First-principles data

Compound & Symmetry & System & Functional & Remark & Result \\
\hline
Bi2TeS2 & R-3m & - & r2SCAN+rVV10 & the crystal is unstable & energy release (−ΔE) on reactive uptake of O2 4.38 eV per molecule \\
BeSiP2 & I-42d & - & r2SCAN & - & energy release (−ΔE) on reactive uptake of O2 9.23 eV per molecule; first-step O2 uptake by mass 16.2 % \\
PtAsP & P2_13 & - & r2SCAN & the crystal is unstable & energy release (−ΔE) on reactive uptake of O2 5.10 eV per molecule \\
Rb2PtTe2 & Immm & species: O2, start: crystal & r2SCANh & - & energy release (−ΔE) on reactive uptake of O2 3.66 eV per molecule; first-step O2 uptake by mass 6.2 % \\